First-principles data

ordered Hf0.5Ti0.5O2 (space group I4_1/a), O-site vacancy (V(O)), in the growth regime where the defect forms most readily by r2SCAN with HSE06 band edges (remark: further charges may be stable) → formation energy with Fermi level at valence band top (charge +2) -5.68 eV, formation energy with Fermi level at valence band top (charge +1) -2.21 eV, formation energy with Fermi level at valence band top (charge 0) 1.65 eV
Ca2Ni0.25Co0.75WO6 (space group P2_1/c), random mixed crystal by r2SCAN+U → energy of formation -2.6 eV per atom
HgAg2GeSe4(110) (space group I-42m), terminated by half a layer of Ag over Se by r2SCAN+rVV10 → surface energy 0.5 J/m²
InP, interstitial Ni (Ni(i)) diffusion, zinc-blende, q=0 by DFT (r2SCAN) → migration barrier (in all three dimensions) 0.75 eV
ordered Mg0.125Zn0.875O (space group P3m1), neutral Zn-site vacancy (V(Zn)), zinc-rich environment, lattice site 1b: x/a = 1/3, y/b = 2/3, z/c = 0.5 by DFT (r2SCAN) → defect formation energy 6.2 eV
MnK6S4(10-10) (space group P6_3mc), terminated by K over 2 K, from the bulk band edges by hybrid DFT (HSE06) → electron affinity 0.2 eV
BiO4I (space group Pca2_1), Zr incorporated on the Bi sublattice (Zr(Bi)) by r2SCAN+rVV10 with HSE06 band edges → transition level above valence band (+1/-1) 2.32 eV, transition level below conduction band (+1/-1) 1.22 eV
FeSrP (space group P4/nmm) by r2SCAN+rVV10 → net moment 0.0 μB per atom
GaCoLa3S7(10-10) (space group P6_3), terminated by S over S and La by DFT (r2SCAN) → surface energy 0.8 J/m²
ScGeSe(102) (space group P4/nmm), terminated by Sc over Ge by DFT (r2SCAN) → surface energy 0.5 J/m²
Ba3ZnNb2O9 (space group P-3m1), Ba vacancy, site 2d at 1/3 2/3 0.34 by r2SCAN with HSE06 band edges (remark: further charges may be stable) → unpaired electrons (charge +4) 0.00, unpaired electrons (charge +3) 1, unpaired electrons (charge -2) 0.00
CuSmS2(010) (space group P2_1/c), terminated by Sm over S by DFT (r2SCAN) → surface energy 0.9 J/m²